First-principles data

Co₃₅Ta₆₅ (amorphous), melt-quench structure, spins initialised parallel by r2SCAN on PBEsol geometries (remark: this functional tends to overestimate metals' moments; a learned potential made the glass) -> mean on-site moment magnitude 0.12 Bohr magnetons, largest magnitude of a site magnetic moment 1.15 Bohr magnetons